DFT results

hexagonal Xe in P63/mmc was studied in vdW-DF3-opt1, where its computed E_g equals 6.0 eV. Experimentally, Xe (solid) has a band gap of 9.28 eV (Wannier exciton series limit, exciton absorption spectra).
Within PET-OMat-S+D3(BJ) (machine-learned potential), trigonal Pt2S8Se2Sn3 in P3m1 (-0.5% uniaxial strain along [11-20]) (remark: without LO-TO splitting) is found to have a highest Γ-point phonon frequency of 348 cm⁻¹.
tetragonal AuCuV2 in P4mm was studied in PET-MAD-S 1.6 (machine-learned potential), where its incompressibility equals 171 GPa.
Within LDA, tetragonal CdCs2O4Zr in I-4 is found to have a formation energy of -2.3 eV/atom.
Within GGA-PBEsol, trigonal Ca2CdSe6Zn3 in P3m1 (remark: doubtful) is found to have an average high-frequency dielectric constant of 6.241 and an isotropically averaged refractive index n(λ → ∞) of 2.498.
orthorhombic FrHO in Cmc21 was studied in GGA-PBEsol, where its volume per atom equals 19 Å³ per atom.
Within PET-MAD-S 1.6 (machine-learned potential), orthorhombic AlLaZn in Imm2 is found to have a volume per atom of 23 Å³ per atom.
Within GGA-PBEsol, monoclinic AlLa2Zn3 in Cm is found to have a resistivity ρ at 300 K of 53 μΩ cm.
rhombohedral AlGa3N2P2 in R3m was studied in PET-OMat-S (machine-learned potential), where its shear modulus (VRH average) equals 56.89 GPa, its Young's modulus E in the Hill approximation equals 143.2 GPa, its elastic constant C11 equals 168.6 GPa, its elastic constant C12 equals 51.06 GPa, its elastic constant C13 equals 58.34 GPa and its elastic constant C33 equals 227.8 GPa.
AgCu2Al in I-4m2 was studied in GGA-PBEsol, where its direction-averaged ρλ equals 7.742 10⁻¹⁶ Ω m², its product of resistivity and electron mean free path in the ab plane equals 7.404 10⁻¹⁶ Ω m², its ρλ along the c-axis equals 8.518 10⁻¹⁶ Ω m² and its polycrystalline Poisson's ratio ν (Hill average) equals 0.396.
Within rVV10, orthorhombic NbS8Ta2Ti in Pmm2 is found to have a formation energy of -1.2 eV/atom.
trigonal GeSiSn2 in P3m1 (+1.5% biaxial strain in the (11-20) plane) was studied in PET-OMAD-S (machine-learned potential), where its volume per atom equals 28 Å³ per atom.
rhombohedral AlHgPSe in R3m was studied in BEEF-vdW, where its electron effective mass equals 0.06 mₑ.
Within MACE-MPA-0 (machine-learned potential), tetragonal AlHfPd2 in P4/mmm is found to have a shear modulus (VRH average) of 41.35 GPa, a Young's modulus E in the Hill approximation of 113.1 GPa, an elastic constant C11 of 167.7 GPa, an elastic constant C12 of 119.3 GPa, an elastic constant C13 of 132.7 GPa and an elastic constant C33 of 189.6 GPa.
Within HSE, monoclinic P2PtSr in P2/m is found to have an incompressibility of 78 GPa.
monoclinic AgSSeY in P21 was studied in PET-MAD-S 1.6 (machine-learned potential), where its shear modulus (VRH average) equals 29.79 GPa, its Young's modulus E in the Hill approximation equals 77.06 GPa, its polycrystalline Poisson's ratio ν (Hill average) equals 0.293, its polycrystalline longitudinal sound velocity equals 4.302 km s⁻¹, its transverse elastic wave velocity in the polycrystal equals 2.326 km s⁻¹ and its elastic Debye temperature θ_D equals 271.0 K.
Within GGA-PBEsol, trigonal AuCuPdSn2 in P3m1 is found to have a wavenumber of the lowest-lying optical phonon at the Brillouin zone centre (negative if imaginary) of 42.44 cm⁻¹.
Within rVV10, BrCl in Cmcm (+1% biaxial strain in the (100) plane, other dimensions held) (remark: doubtful: it relaxed to a cell whose proportions differ from the given one's by over 8%) is found to have a strain energy E_s of 0.749 meV per atom and a mean in-plane stress σ_∥ (positive = tensile) of 0.443 GPa.
Within HSE, wurtzite MgS in P63mc is found to have a computed E_g of 4.6 eV.
Within OFR2, CuAu-ordered GaInP2 in P-4m2 is found to have a volume per atom of 23 Å³ per atom.
Within HLE17, tetragonal Cd2HgMgTe4 in I-42m is found to have a hole conductivity effective mass (directional harmonic mean) of 0.296 mₑ.
Within SevenNet-0 (machine-learned potential), PdPtAgAl in I4/mmm (on the lattice of PdPtAgGa) is found to have a wavenumber of the lowest-lying optical phonon at the Brillouin zone centre (negative if imaginary) of 76.48 cm⁻¹.
Within HSE, tetragonal AgBiF4 in I41/amd is found to have a unit-cell parameter a of 5.767 Å, a c lattice constant of 11.18 Å, a ρ of 7.020 g/cm3, a mean NN distance of 2.413 Å, a minimum first-shell distance around F of 2.382 Å and a first-shell F bond distance (max.) of 2.884 Å.
triclinic AgCuSSiTe3Zn in P1 was studied in PBEsol0, where its computed E_g^dir equals 1.708 eV.
Within r²SCAN, monoclinic AgBr3I2Tl4 in C2/m is found to have a computed E_g^dir of 2.576 eV.
Within rMS-RPBEl, tetragonal As2LaNiPd in I-4m2 (+1.5% biaxial strain in the (110) plane) is found to have a volume per atom of 19 Å³ per atom.
Within HSE, monoclinic AgCrSe4 in P2/m is found to have a maximum local spin moment of 3.102 μB.
ZrGe in P63/mmc was studied in HISS+SOC, where its average DOS within approximately ±0.2 eV of the Fermi level equals 0.264 states/eV per atom and its avg. Fermi velocity v_F equals 5.895 10⁵ m/s.
monoclinic O7Si2VZr in C2 was studied in HSE, where its electron effective mass equals 2.12 mₑ.
Within rVV10, hexagonal HfMo2Se2Te4 in P-6m2 (remark: without LO-TO splitting) is found to have a highest Γ-point phonon frequency of 265 cm⁻¹.
rhombohedral Al5As5Ga2P2 in R3m was studied in RS-DDH, where its computed E_g^dir equals 2.069 eV.
rhombohedral Bi3InS6 in R3m was studied in HSE06+D3(BJ), where its wavenumber of the lowest-lying optical phonon at the Brillouin zone centre (negative if imaginary) equals 21.93 cm⁻¹.